DFT results

Compound & System & Functional & Remark & Generalized coordinate change ΔQ, charge states +1/0 [amu^½ Å] & Maximum ionic displacement between the +1 and 0 charge states [Å] \\
\hline
3C-SiC & N interstitial defect, net magnetization 0 μB (q = +1), 1 μB (q = 0) & DFT-HSE06 & the spin is unsure & 0.88 & 0.07 \\